DFT results

With HSE06 hybrid DFT, we obtain for cubic perovskite strontium titanate ((111) biaxial strain, ε = -2.4%) a calculated bandgap of 3.33 eV. As measured, unstrained SrTiO3 (cubic perovskite, Pm-3m) has a band gap of 3.3 eV (indirect, approximate).
Calculations on As<sub>2</sub>Ba<sub>3</sub>Sb [P-62m] ((10-10) biaxial strain, ε<sub>∥</sub> = -3.6%, ε<sub>⊥</sub> = 0) with DFT (PBEsol) (remark: doubtful: the gap is so narrow that the bands may be crossed or inverted) yield a calculated bandgap of 0.07 eV.
With DFT (PBEsol), we obtain for Mo<sub>2</sub>NO<sub>5</sub>Pb<sub>2</sub> [P4/mmm] a calculated bandgap of 0.00 eV.
Calculations on MgBi2O6 [P-31m] with HSE12 yield a calculated bandgap of 2.18 eV. Experiment gives MgBi2O6 (P42/mnm) an optical gap of 1.61 eV (diffuse reflectance).
With HSE03, we obtain for Ni<sub>2</sub>Te [Cmcm] a calculated bandgap of 0.00 eV.
Calculations on NV<sub>2</sub>Zr [Cmmm] with MGGAC yield a calculated bandgap of 0.00 eV.
With r2SCAN meta-GGA, we obtain for BrCl<sub>5</sub>Cs<sub>2</sub>Ni [I4mm] a calculated bandgap of 0.67 eV.
Calculations on As<sub>2</sub>Ba<sub>3</sub>BiNa<sub>3</sub> [P-62m] (under 3 GPa) with DD-r2SCANH yield a calculated bandgap of 1.55 eV.
Calculations on Al<sub>6</sub>C<sub>3</sub>N<sub>2</sub> [R-3m] (+1% uniaxial strain parallel to [1-100]) with r2SCAN0 (remark: doubtful: the step to a band edge, which was taken from another method's bands, may not hold here) yield a calculated bandgap of 1.13 eV.
With HSE06 hybrid DFT, we obtain for CuPdZr<sub>2</sub> [P4/mmm] a calculated bandgap of 0.00 eV.
Calculations on Mo3WO12 [Cm] (+3% biaxial strain in the (001) plane, other dimensions held) with HSE06 hybrid DFT yield a calculated bandgap of 3.39 eV.
With HISS+SOC, we obtain for CoSSeSn<sub>3</sub>Ti<sub>3</sub> [P-6] a calculated bandgap of 0.00 eV.